Calculated properties

transition-state theory on r²SCAN+rVV10 gives the reaction [C2H5S]* + Hf(NMe2)4 → NMe2* + [C2H5S]Hf(NMe2)3 (Hf(NMe2)4 = tetrakis(dimethylamido)hafnium) at a full inhibitor layer of ethanethiol (bound by EtSH + OH* → C2H5S* + H2O; 3.3 per nm²), less one molecule per cell, on non-crystalline HfO2 with 6.7 surface OH groups per square nanometer (1.19 nm² cell, gas at 10 Pa) (remark: not checked against measurements; an unconfirmed saddle; one patch of a glass that a learned potential made; with estimated vibrations) a log10 of the attempt frequency for reaction from the adsorbed state in s⁻¹ at 250 °C of 7.5 and a log10 of the surface reaction rate constant relative to the adsorbed state, k in s⁻¹, T = 250 °C of -0.2.